Within LAK, the (0 0 1) ordered Si$_{0.5}$Sn$_{0.5}$ surface in Pnnm (H-terminated 10.6 Å slab) is found to have an IP of 4.84 eV.

the (11-20) ZnHg$_{2}$STe$_{2}$ surface in P3m1 (film thickness 4.4 Å) was studied in TASK, where its IP equals 5.52 eV.

A (001) slab of ordered Cd$_{0.5}$Hg$_{0.5}$Te (approximately 12 Å thick, indexed in the ordered unit cell, with S on the outermost Te sites) was studied in DFT-HSE06, where its IP equals 5.28 eV.

A two-dimensional crystal of MnTeMoO$_{6}$ was studied in optPBE-vdW, where its IP equals 5.98 eV.

The (001) surface of SrCuInS3 in P21/m (8.1 Å film) was studied in DFT-r2SCAN, where its IP equals 4.89 eV.

the (10-10) AgMgCl$_{3}$ surface in P-31m (film thickness 5.7 Å) was studied in DFT (LDA), where its IP equals 7.35 eV.

A (10-11) slab of strontium oxide (thickness of about 15 Å, with substitution of the outermost O by Se) was studied in DFT (LDA), where its IP equals 6.40 eV.

Within DFT-HSE06, the (100) surface of MgCdSSe in Pmn21 (10.4 Å film) is found to have an IP of 6.61 eV.

the (0 1 0) Ga$_{3}$In$_{2}$As$_{3}$Sb$_{2}$ surface in Cm (film thickness 6.4 Å) was studied in vdW-DF2, where its IP equals 5.05 eV.

Within rVV10, a sheet of GeO in Pmn21 (1 layer) is found to have an IP of 5.87 eV.

the (0 1 0) ordered Si$_{0.5}$Ge$_{0.5}$ surface in P2$_{1}$/m (H-terminated 5.9 Å slab) was studied in DFT (LDA), where its IP equals 4.81 eV.

The (010) surface of Sc2Te3 in C2/m (12.2 Å film) was studied in DFT-PBEsol, where its IP equals 4.86 eV.

Within DFT-HSE06, the (0 1 0) BiSb$_{3}$Te$_{6}$ surface in P2$_{1}$/m (film thickness 4.3 Å) is found to have an IP of 5.34 eV.

Within r²SCAN+D4, the (11-20) Ga$_{2}$In$_{3}$P$_{2}$Sb$_{3}$ surface in R3m (film thickness 8.6 Å) is found to have an IP of 4.98 eV.

A two-dimensional crystal of TiZrHf$_{2}$Se$_{8}$ in P2/m (2 layers thick) was studied in HISS+SOC, where its IP equals 6.03 eV.

the (0 1 0) ordered Mg$_{0.25}$Zn$_{0.75}$O surface in P2$_{1}$/m (film thickness 6.0 Å) was studied in DFT-r2SCAN, where its IP equals 5.18 eV.

Within HSEsol, the (1 0 0) Sn$_{2}$Pb$_{2}$MgSe$_{5}$ surface in Imm2 (film thickness 8.3 Å) is found to have an IP of 4.81 eV.

Within DFT-PBEsol, the (11-20) zinc selenide surface in R3m (film thickness 4.0 Å) is found to have an IP of 5.87 eV. Measurements on ZnSe (F-43m) find an ionisation energy of 6.76 eV.

A two-dimensional crystal of antimony telluride was studied in DFT-HSE06, where its IP equals 5.22 eV.

the (11-20) lithium azide surface in R-3m (film thickness 9.7 Å) was studied in LAK, where its IP equals 6.18 eV.

Within HISS, the (0 0 1) ordered Mg$_{0.5}$Zn$_{0.5}$S surface in Pnma (film thickness 6.9 Å) is found to have an IP of 7.24 eV.

Within HSE06+D3, a two-dimensional crystal of zirconium trisulfide in P2$_{1}$/m (1 monolayer) is found to have an IP of 6.59 eV.

the (11-20) AlGa$_{3}$P$_{2}$Sb$_{2}$ surface in P3m1 (film thickness 6.1 Å) was studied in DFT-PBEsol, where its IP equals 5.05 eV.

Within DFT-HSE06, the (110) surface of MoGeO4 in I41md (4.5 Å film) (remark: doubtful: this k-mesh is coarse for a metal) is found to have an IP of 7.54 eV.

the (0 1 0) Cd$_{3}$Se$_{2}$Te surface in Imm2 (film thickness 19.8 Å) was studied in r²SCAN+SOC, where its IP equals 5.50 eV.

Within TASK, the (0 0 1) ZnSr$_{2}$O$_{3}$ surface in C2/c (film thickness 17.7 Å) is found to have an IP of 4.26 eV.

Within HISS, selenium-site chlorine in a sheet of Mg$_{2}$SeI$_{2}$ (1 of 9 replaced) is found to have an IP of 3.06 eV.

Within DFT-HSE06, a two-dimensional crystal of SrGe$_{2}$As$_{2}$ in R-3m (3 layers thick) is found to have an IP of 3.96 eV.

A two-dimensional crystal of GaInSTe in R3m (2 layers thick) was studied in HISS (remark: doubtful), where its IP equals 6.71 eV.

Within DFT-r2SCAN, the (11-20) GeHfO$_{3}$ surface in R3m (film thickness 8.6 Å) is found to have an IP of 6.09 eV.

Within MS1, a sheet of As2Se3 in P-3m1 (1 layer) is found to have an IP of 5.33 eV.

The (001) surface of NaVF4 in P21/c (7.3 Å film) was studied in DFT-HSE06, where its IP equals 6.34 eV.